Simulation summary

WSSe in R3m, No. 160 by GFN1-xTB (tight binding) → V/N 17.8 A^3/atom
Cd₄SnSe₅ in I4/mmm, No. 139 by r²SCAN → lattice parameter a 4.074 Å, c-axis lattice parameter 28.68 Å, density ρ 6.719 g/cm3, mean nearest-neighbor separation 2.832 Å, shortest Cd–neighbor distance in the first coordination shell 2.812 Å, maximum first-shell bond length around cadmium 2.940 Å
Lu₃NiGa₂Zn₃ in P6̄2m, No. 189 by r²SCAN → V/N 18.1 A^3/atom
CoNiCu in P3m1, No. 156, at a pressure of 4 GPa by PET-OMat-S (machine-learned potential) → V/N 10.9 A^3/atom
Rh₂Al₂Sn in P3̄m1, No. 164, at the lattice parameters of Rh₂In₂Sn by r²SCAN → density of states N(E) averaged over approximately E_F ± 0.2 eV 0.455 states/eV per atom
ordered Sr₀.₅Ca₀.₅Pt₂Sb₂ in P4mm, No. 99, (001)-plane biaxial strain: +1.5% by WC → theoretical band gap 0.00 eV
Pb₃SnS₄ in P4/mmm, No. 123, ordered Pm3̄m structure by PBE0 (remark: doubtful: it includes the strain energy of another functional's geometry) → relative energy vs. Pmn21 ordering 16.06 meV per atom
Cs₃KRb₂O₆ in Imm2, No. 44 by SevenNet-l3i5 (machine-learned potential) → V/N 25.2 A^3/atom